PdAuF5 (P-1); r2SCAN meta-GGA; elastic constant (C45) -15.5 GPa; elastic constant (C46) -1.3 GPa; elastic constant (C56) 4.5 GPa
tetragonal Rh2CrSi (I4/mmm); r2SCAN meta-GGA; interband ε2 (0.5 eV) 18; interband ε2 (0.75 eV) 9.6; interband ε2 (1 eV) 10; interband ε2 (1.25 eV) 28; interband ε2 (1.5 eV) 38; interband ε2 (2 eV) 39
triclinic Sc2Te2S2O13 (P-1); r2SCAN meta-GGA; elastic constant (C44) 22.6 GPa; elastic constant (C55) 31.1 GPa; elastic constant (C66) 46.7 GPa; elastic constant (C14) -2.2 GPa; elastic constant (C15) -0.8 GPa; elastic constant (C16) 9.0 GPa
LaTiTeO6 (P312); r2SCAN meta-GGA; resistivity times mean free path along worst axis 576 ×10⁻¹⁶ Ω m²
monoclinic Ba6PSe2Cl3 (C2/m); r²SCAN+rVV10; interband ε2 (0.5 eV) 0.31; interband ε2 (0.75 eV) 0.24; interband ε2 (1 eV) 0.23; interband ε2 (1.25 eV) 0.20; interband ε2 (1.5 eV) 0.17; interband ε2 (2 eV) 0.16
monoclinic Na2In2SnSe6 (C2/m); r²SCAN+rVV10; distance to the next valence band 0.02 eV
monoclinic Tl3Tb2YTe6 (C2/m); r²SCAN+rVV10; formation energy -1.24 eV/atom
orthorhombic Mg2GeTe4 (Pnma); r²SCAN+rVV10; nearest neighbours (Ge–Te) 2.57 Å; nearest neighbours (Mg–Te) 2.88 Å
trigonal HfNb3Al2C2 (P3m1); r2SCAN meta-GGA; states at Fermi level with spin-orbit coupling 0.37 per eV per atom; cohesive energy with spin-orbit coupling 6.58 eV/atom
monoclinic Tb4Ni11In20 (C2/m); r2SCAN meta-GGA; electrons per atom (filled shells, In 5p) 2.2; band centre from the Fermi level (filled shells, In 5p) -3.35 eV
triclinic mercuric tellurite (HgTeO3) (P-1); r2SCAN meta-GGA; electron density of states mass 1.6 m_e; effective density of conduction states at 300 K 5.3e+19 per cm³; distance to the next conduction band 0.26 eV; hole mass 1.9 m_e; hole density of states mass 3.2 m_e; effective density of valence states at 300 K 1.4e+20 per cm³
orthorhombic Ti3NbRh4 (Pmma); r2SCAN meta-GGA; nearest neighbours (Ti–Rh) 2.65 Å; nearest neighbours (Nb–Rh) 2.70 Å
K2CdZr(C2O4)4·8H2O (I-4); r²SCAN+rVV10; field gradient Vzz (Cd) 2.84 ×10²¹ V/m²; field gradient's asymmetry (Cd) 0.00; field gradient Vzz (Zr) -0.48 ×10²¹ V/m²; field gradient's asymmetry (Zr) 0.00; quadrupole coupling size (Zr) 2.05 MHz; highest NQR line (Zr) 0.616 MHz
La3Pt4Zn7 (C2/m); r2SCAN meta-GGA; elastic constant (C44) 31.1 GPa; elastic constant (C55) 19.9 GPa; elastic constant (C66) 16.3 GPa; elastic constant (C15) -7.3 GPa; elastic constant (C25) 0.7 GPa; elastic constant (C35) 1.9 GPa
alpha-SnS (Pnma), 119Sn Mössbauer spectrum; r²SCAN+rVV10; isomer shift against CaSnO3 or SnO2 (Sn) 3.29 mm/s; quadrupole splitting (Sn) 1.11 mm/s; field gradient Vzz (Sn) -13.1 ×10²¹ V/m²; field gradient's asymmetry (Sn) 0.36
orthorhombic Sr2Fe2O5 (Fmmm); r²SCAN+U; magnetic moment 0.00 μB/atom
tetragonal TaRh5Al4 (P4/mmm); r2SCAN meta-GGA; formation energy -1.05 eV/atom
tetragonal CoRh3Pt12 (P4/mmm); r2SCAN meta-GGA; plasma frequency 5.72 eV; rms Fermi velocity 3.85 ×10⁵ m/s; resistivity times mean free path 6.80 ×10⁻¹⁶ Ω m²; lowest plasma frequency 4.79 eV; highest plasma frequency 6.13 eV; resistivity times mean free path along best axis 6.00 ×10⁻¹⁶ Ω m²
trigonal Cs2GdYS4 (P-3m1); HSE06 hybrid DFT; calculated least direct gap 3.11 eV
Ba2CrO4 (P21/m); r²SCAN+U; distance to the next valence band of its spin 0.15 eV
rhombohedral Y8ZnP3Te4 (R-3m); r²SCAN+rVV10; colour CIELAB (L*) 58; colour CIELAB (a*) -2; colour CIELAB (b*) -8; colour CIELAB (C*) 8
Fr2LiIr(CN)6 (Fm-3m); r2SCAN meta-GGA; electron density of states mass 0.50 m_e; effective density of conduction states at 300 K 8.7e+18 per cm³; distance to the next conduction band 0.17 eV; hole mass 2.9 m_e; hole density of states mass 12 m_e; effective density of valence states at 300 K 1e+21 per cm³
rhombohedral Ba4Nb2TcO12 (R3m); r2SCAN meta-GGA; calculated band gap 0.25 eV
monoclinic K2PO4 (P21/c); HSE06 hybrid DFT; calculated least direct gap 5.94 eV; calculated band gap with spin-orbit coupling 5.86 eV